Calculated properties

Within transition-state theory with Eckart tunneling on PBE0-D3(BJ)//ωB97X-D3(BJ), MoO2Cl2 + Si2Cl6 → MoO2(SiCl3)Cl + SiCl4 (silylation, gas phase) (remark: not checked against measurements) is found to have a log10 of the rate constant in cm³ molecule⁻¹ s⁻¹ (100 °C, high-pressure limit) of -46.7, a log10 of the rate constant in cm³ molecule⁻¹ s⁻¹ (200 °C, high-pressure limit) of -40.2, a log10 of the rate constant in cm³ molecule⁻¹ s⁻¹ (300 °C, high-pressure limit) of -35.9 and a log10 of the rate constant in cm³ molecule⁻¹ s⁻¹ (400 °C, high-pressure limit) of -32.8.
A Ru atom (in C7H10Ru; bonded to H and 5 C, and to 2 Si of the surface) of the adsorbed product of the step Si-H* + Ru(EtCp)(dmpd) → Si-Ru(EtCp)* + Hdmpd (dmpd = 2,4-dimethylpentadienyl) on hydrogen-passivated Si(100)-2×1 surface with a single H on every dimer atom (coverage = 0.85/nm2) was studied in r2SCAN on r2SCAN+rVV10 geometries (remark: the product may have lower forms), where its Bader charge of Ru (ground state) equals 0.21 e.
An In atom (with a share of the trapped electrons; neighbours O at 2.20, 2.21, 2.23 and 2.23 Å; nearest metal In at 2.99 Å; 1.8 Å from the defect) at an O vacancy (charge 0; the missing O was bonded to 4 In; nearest metals In at 1.8 Å, In at 2.2 Å, In at 2.3 Å, In at 2.5 Å and In at 3.7 Å) in amorphous oxide with a metal composition of In:Ga:Zn = 5:1:3 was studied in r2SCAN (remark: such values missed their lab check, which had only other elements; a learned potential made the glass), where its quadrupole coupling C_Q of ¹¹⁵In equals -133 MHz and its field-gradient asymmetry η equals 0.63.
the gas-phase dissociative ionization e⁻ + AlH3(py) → AlH3 + pyridine⁺ + 2 e⁻ (py: pyridine) was studied in B2GP-PLYP-D3(BJ)//ωB97X-D3(BJ) (remark: not checked against measurements), where its thermochemical threshold energy at 0 K equals 10.39 eV.